PBEsol run on GdRhH6 (R-3m, no. 166) finished: lowest optical-branch frequency at the BZ center (negative for an imaginary mode) = 71.84 cm^-1
PBEsol+D4 run on CsCl2 (I4/mmm, no. 139) finished: lowest optical-branch frequency at the BZ center (negative for an imaginary mode) = 21.31 cm^-1, mean high-frequency relative permittivity = 3.360, n∞ (orientational average) = 1.833, birefringence (ne − no) = 0.722
r2SCAN run on Ag2PbBr4 (C2/m) (remark: doubtful: it relaxed to a cell whose proportions differ from the given one's by over 8%) finished: lowest optical-branch frequency at the BZ center (negative for an imaginary mode) = 18.06 cm^-1, mean high-frequency relative permittivity = 4.411, n∞ (orientational average) = 2.100
PET-OMat-S (machine-learned potential) run on Sc4TiVNi6 (C2/m, no. 12), on the lattice of Sc4TiVPd6 finished: lowest optical-branch frequency at the BZ center (negative for an imaginary mode) = -65.58 cm^-1
r2SCAN run on Sc3NiCu2 (Cmmm, no. 65), -1.5% biaxial strain in the (001) plane finished: lowest optical-branch frequency at the BZ center (negative for an imaginary mode) = 53.58 cm^-1
PBEsol run on Sc6As2PSe3 (C2/m), +2.4% uniaxial strain along [100] finished: lowest optical-branch frequency at the BZ center (negative for an imaginary mode) = 91.20 cm^-1
PBEsol run on ScTiNi2 (P4/mmm, no. 123) finished: lowest optical-branch frequency at the BZ center (negative for an imaginary mode) = 130.0 cm^-1
PBEsol run on SrAu2ZnGa (I-4m2, no. 119) finished: lowest optical-branch frequency at the BZ center (negative for an imaginary mode) = 54.81 cm^-1